Simulation summary

1. AlB2-type MoB$_2$, Pd at the Mo position (Pd$_\text{Mo}$), x_Pd = 12.5%: rSCAN density of states within about 0.4 eV of the Fermi level 0.412 states/eV per atom
2. Ti$_4$BN$_2$ [Cmcm], neutral missing B atom (V$_\text{B}$), 42-atom supercell: HSEsol density of states within about 0.4 eV of the Fermi level 0.325 states/eV per atom
3. A15 Nb$_3$Pt [Pm$\bar{3}$n]: r2SCAN+SOC density of states within about 0.4 eV of the Fermi level 1.053 states/eV per atom
4. Ta$_4$VN$_5$ [P$\bar{6}$m2], neutral missing vanadium atom (Va$_\text{V}$), 40-atom supercell: DFT-HSE06 density of states within about 0.4 eV of the Fermi level 0.128 states/eV per atom, spin polarisation near the Fermi level 17.97 %, net spin moment of the cell 1.968 μB, largest spin moment on one atom 0.770 μB